DFT results

1. Cs2NaFeI6 [P-3m1]: r²SCAN+SOC magnetic moment 0.5 μB/atom
2. VCdBr4 [C2/m], spins parallel: DFT (LDA) magnetic moment 0.5 μB/atom
3. Heusler GdAg2In, +6.75% shear strain between [110] and [001]: DFT-r2SCAN magnetic moment 1.8 μB/atom
4. FeTlO3 [R-3], +2.25% shear strain between [1-100] and [11-20]: DFT-PBEsol magnetic moment 0.0 μB/atom